Computed values

Calculations on the complex formed by a substitutional zinc dopant and a substitutional arsenic dopant in diamond cubic Si (ground-state configuration in each charge state) with DD-r2SCAN (remark: the spin is unsure) yield a transition level ε(+1/0) measured from the VBM of 0.02 eV, a pressure coefficient of ε(+1/0) − EV of -5 meV/GPa and a pressure coefficient of EC − ε(+1/0) of -12 meV/GPa.

Calculations on silver on the silicon site in β-Si3N4 in P63/m with DD-RSH-CAM (remark: less sure for a partly filled d or f shell) yield a transition level ε(−2/−3) measured from the VBM of 3.76 eV and a transition level ε(−2/−3) measured down from the CBM of 3.12 eV.

With r2SCAN with HSE06 band edges, we obtain for palladium on the hafnium site in monoclinic HfO2 (remark: less sure for a partly filled d or f shell; a charge may not be stable; the host's gap may be too narrow) a transition level ε(0/−1) measured from the VBM of 2.41 eV, a transition level ε(0/−1) measured down from the CBM of 3.27 eV, a transition level ε(−1/−2) measured from the VBM of 2.57 eV and a transition level ε(−1/−2) measured down from the CBM of 3.12 eV.

With HSE, we obtain for Se adsorbed on free-standing single-layer 2H-MoS2 (remark: such values missed their lab check) a transition level ε(+1/0) measured from the VBM of -0.21 eV, a transition level ε(+1/0) measured down from the CBM of 2.43 eV and a charge-state transition energy E(+1/0) on the absolute vacuum scale of -6.59 eV.